Calculated properties

amorphous indium zinc oxide with an atomic In:Zn ratio of 1:2, O atom (bonded to 2 In and 2 Zn; 3.86 Å from the defect) at interstitial H (charge -1; as a hydroxyl; nearest metals Zn at 2.2 Å, Zn at 2.4 Å, Zn at 2.5 Å, In at 2.7 Å and In at 2.7 Å) by r2SCAN (remark: such values missed their lab check; a learned potential made the glass; metals trap two of the electrons, and in HSE06 such forms are almost never as stable as charge +1; includes a lasting rearrangement of the glass) → ¹⁷O quadrupolar coupling constant C_Q 1.92 MHz, quadrupolar asymmetry parameter η_Q 0.74
amorphous InGaZnO_x (In/Ga/Zn molar ratio 1/4/1), O atom (bonded to 1 In, 1 Ga and 1 Zn at 1.83 to 2.08 Å), pristine, quenched model 8 by r2SCAN (remark: such values missed their lab check; a learned potential made the glass) → ¹⁷O quadrupolar coupling constant C_Q 5.65 MHz, quadrupolar asymmetry parameter η_Q 0.25
amorphous InGaZnO_x (In/Ga/Zn molar ratio 1/1/2), O atom (bonded to 1 In, 1 Ga and 2 Zn at 1.85 to 2.31 Å), pristine, quenched model 8 by HSE06 on r²SCAN geometries (remark: such values missed their lab check; a learned potential made the glass) → ¹⁷O quadrupolar coupling constant C_Q -3.62 MHz
amorphous indium gallium oxide with an atomic In:Ga ratio of 1:5, O atom (bonded to 1 In and 2 Ga; 3.43 Å from the defect) at interstitial H (charge -1; as H on metal; nearest metals In at 1.8 Å, In at 2.0 Å, Ga at 2.8 Å, Ga at 2.8 Å and In at 3.2 Å) by HSE06 on r²SCAN geometries (remark: such values missed their lab check; a learned potential made the glass; usually not the lowest form at this charge; includes a lasting rearrangement of the glass; the sign means little, as η is near 1) → ¹⁷O quadrupolar coupling constant C_Q -5.22 MHz
amorphous InGaZnO_x (In/Ga/Zn molar ratio 3/2/1), O atom (bonded to 3 In and 1 Ga; 3.82 Å from the defect) at an O vacancy holding two H (charge 0; as two H on metals; the missing O was bonded to 1 In and 2 Ga; nearest metals Ga at 2.1 Å, In at 2.1 Å, Ga at 2.4 Å, Ga at 3.2 Å and In at 3.7 Å) by r2SCAN (remark: such values missed their lab check; a learned potential made the glass) → ¹⁷O quadrupolar coupling constant C_Q 2.35 MHz, quadrupolar asymmetry parameter η_Q 0.78
amorphous Ga-Zn oxide (Ga:Zn = 1:1), O atom (bonded to 2 Ga and 1 Zn; 3.24 Å from the defect) at interstitial H (charge -1; as a hydroxyl; nearest metals Zn at 2.2 Å, Zn at 2.5 Å, Ga at 2.7 Å, Ga at 2.8 Å and Ga at 3.0 Å) by HSE06 on r²SCAN geometries (remark: such values missed their lab check; a learned potential made the glass; metals trap two of the electrons; the sign means little, as η is near 1) → ¹⁷O quadrupolar coupling constant C_Q 3.48 MHz
amorphous gallium zinc oxide with an atomic Ga:Zn ratio of 2:1, O atom (bonded to 3 Ga; 3.46 Å from the defect) at an O vacancy (charge 0; the missing O was bonded to 2 Ga and 1 Zn; nearest metals Zn at 1.3 Å, Ga at 1.6 Å, Ga at 2.8 Å, Ga at 3.2 Å and Ga at 3.5 Å) by HSE06 on r²SCAN geometries (remark: such values missed their lab check; a learned potential made the glass; includes a lasting rearrangement of the glass) → ¹⁷O quadrupolar coupling constant C_Q 6.25 MHz
amorphous indium zinc oxide with an atomic In:Zn ratio of 2:1, O atom (bonded to 3 In and 1 Zn at 1.92 to 2.47 Å), pristine, quenched model 5 by r2SCAN (remark: such values missed their lab check; a learned potential made the glass) → ¹⁷O quadrupolar coupling constant C_Q 1.16 MHz, quadrupolar asymmetry parameter η_Q 0.45
amorphous In-Zn oxide (In:Zn = 5:1), O atom (bonded to 4 In at 2.09 to 2.28 Å) (the lower in coupling of 2 such), defect-free, quenched sample 5 by HSE06 on r²SCAN geometries (remark: such values missed their lab check; a learned potential made the glass) → ¹⁷O quadrupolar coupling constant C_Q 1.50 MHz
amorphous InGaZnO_x (In/Ga/Zn molar ratio 2/1/3), O atom (bonded to 1 In, 1 Ga and 2 Zn; 3.24 Å from the defect) at an O vacancy (charge 0; the missing O was bonded to 2 In and 1 Zn; nearest metals In at 1.7 Å, In at 2.2 Å, Zn at 2.4 Å, In at 3.0 Å and In at 3.1 Å) by r2SCAN (remark: such values missed their lab check; a learned potential made the glass; the sign means little, as η is near 1) → ¹⁷O quadrupolar coupling constant C_Q -2.05 MHz, quadrupolar asymmetry parameter η_Q 0.96
amorphous gallium zinc oxide with an atomic Ga:Zn ratio of 5:1, O atom (bonded to 1 Ga and 3 Zn; 3.82 Å from the defect) at an O vacancy (charge 0; the missing O was bonded to 1 Ga and 2 Zn; nearest metals Ga at 1.5 Å, Zn at 1.6 Å, Zn at 2.5 Å, Ga at 3.2 Å and Ga at 3.5 Å) by LAK on r²SCAN geometries (remark: such values missed their lab check; a learned potential made the glass) → ¹⁷O quadrupolar coupling constant C_Q 2.46 MHz
amorphous InGaZnO_x (In/Ga/Zn molar ratio 3/1/2), O atom (bonded to 3 In and 1 Zn; 3.96 Å from the defect) at interstitial H (charge -1; as H on metal; nearest metals Zn at 1.7 Å, In at 1.9 Å, In at 2.2 Å, In at 2.8 Å and In at 3.2 Å) by HSE06 on r²SCAN geometries (remark: such values missed their lab check; a learned potential made the glass; usually not the lowest form at this charge) → ¹⁷O quadrupolar coupling constant C_Q 2.82 MHz
amorphous gallium zinc oxide with an atomic Ga:Zn ratio of 1:2, O atom (neighbours Ga at 1.81 Å (which has 4 O), Zn at 1.93 Å (4 O), Ga at 2.21 Å (5 O); 2.85 Å from the defect) at interstitial H (charge -1; as H on metal; nearest metals Zn at 1.6 Å, Zn at 1.7 Å, Ga at 2.7 Å, Zn at 3.0 Å and Ga at 3.5 Å) by HSE06 on r²SCAN geometries (remark: such values missed their lab check; a learned potential made the glass; usually not the lowest form at this charge; includes a lasting rearrangement of the glass) → ¹⁷O quadrupolar coupling constant C_Q -5.44 MHz, quadrupolar asymmetry parameter η_Q 0.78
amorphous InGaZnO_x (In/Ga/Zn molar ratio 1/2/1), O atom (bonded to 2 In and 1 Ga; 2.96 Å from the defect) at interstitial H (charge -1; as H on metal; nearest metals In at 1.7 Å, Ga at 1.8 Å, Ga at 2.5 Å, Zn at 3.1 Å and Ga at 3.4 Å) by r2SCAN (remark: such values missed their lab check; a learned potential made the glass; usually not the lowest form at this charge; includes a lasting rearrangement of the glass) → ¹⁷O quadrupolar coupling constant C_Q 4.79 MHz, quadrupolar asymmetry parameter η_Q 0.38
amorphous In-Ga oxide (In:Ga = 2:1), O atom (bonded to 4 In at 2.10 to 2.33 Å), defect-free, quenched sample 3 by HSE06 on r²SCAN geometries (remark: such values missed their lab check; a learned potential made the glass) → ¹⁷O quadrupolar coupling constant C_Q 2.85 MHz
amorphous InGaZnO_x (In/Ga/Zn molar ratio 5/1/3), O atom (of a hydroxyl; neighbours In at 2.10 Å (which has 5 O), In at 2.23 Å (6 O); H at 0.969 Å; 0.97 Å from the defect) at interstitial H (charge -1; as a hydroxyl; nearest metals In at 2.5 Å, In at 2.6 Å, In at 2.6 Å, Ga at 2.7 Å and Zn at 3.0 Å) by LAK on r²SCAN geometries (remark: such values missed their lab check; a learned potential made the glass; it may ionize in a larger cell; metals trap two of the electrons, and in HSE06 such forms are almost never as stable as charge +1) → ¹⁷O quadrupolar coupling constant C_Q -6.61 MHz, quadrupolar asymmetry parameter η_Q 0.07